RPBE against the same structure relaxed again gives rock-salt ScS (space group Fm-3m) (compare: structure) a ΔE (RPBE) relative to the lower-lying structure in the trial report of 19 meV per atom.